Simulation summary

A (100)-oriented surface of murdochite-type Ni6MnO8 (Fm-3m) was studied in HSE06, as a correction to r²SCAN+U, where its electron affinity by HSE06 equals 3.02 eV and its ionisation energy by HSE06 equals 6.43 eV. A (10-10)-oriented surface of Ba3ZnTiWO9 (P63mc) was studied in HSE06, as a correction to r²SCAN (remark: about 1.4 eV more on a face of like energy), where its electron affinity by HSE06 equals 1.02 eV and its ionisation energy by HSE06 equals 5.51 eV. A (121)-oriented surface of NdCrO3 (Pnma) was studied in HSE06, as a correction to r²SCAN (remark: 4f levels left out), where its electron affinity by HSE06 equals 2.12 eV and its ionisation energy by HSE06 equals 6.52 eV. A (11-2)-oriented surface of ordered Hf0.75Zr0.25O2 (P-1) was studied in HSE06, as a correction to r²SCAN, where its electron affinity by HSE06 equals 2.38 eV and its ionisation energy by HSE06 equals 7.89 eV. A (001)-oriented surface of Hg3W2O9 (P21/m) was studied in HSE06, as a correction to r²SCAN, where its electron affinity by HSE06 equals 3.61 eV and its ionisation energy by HSE06 equals 7.13 eV. Within HSE06, as a correction to r²SCAN, a (110)-oriented surface of NaScSi2O6 pyroxene is found to have an electron affinity by HSE06 of 1.10 eV and an ionisation energy by HSE06 at the most stable face of 8.17 eV. A (110)-oriented surface of Pb2LuTaO6 (I4/m) was studied in HSE06, as a correction to r²SCAN (remark: from the mean of two faces 0.5 eV apart; about 0.7 eV more on a face of like energy; the crystal distorts in a learned potential), where its electron affinity by HSE06 equals 2.19 eV and its ionisation energy by HSE06 at the most stable face equals 5.31 eV. A (201)-oriented surface of Ca2Ge7O16 (P-4b2) was studied in HSE06, as a correction to r²SCAN (remark: about 1.2 eV more on a face of like energy), where its electron affinity by HSE06 equals 3.12 eV and its ionisation energy by HSE06 equals 8.18 eV. A (10-10)-oriented surface of stillwellite-type BaBPO5 was studied in HSE06, as a correction to r²SCAN, where its electron affinity by HSE06 equals 0.50 eV and its ionisation energy by HSE06 at the most stable face equals 8.02 eV. The (11-20) surface of Sr6La2Al5Ta3O24 (R-3m) was studied in HSE06, as a correction to r²SCAN, where its electron affinity by HSE06 equals 2.19 eV and its ionisation energy by HSE06 at the most stable face equals 7.30 eV. Within HSE06, as a correction to r²SCAN, a (121)-oriented surface of perovskite SmCrO3 (remark: 4f levels left out) is found to have an electron affinity by HSE06 of 2.18 eV and an ionisation energy by HSE06 of 6.59 eV.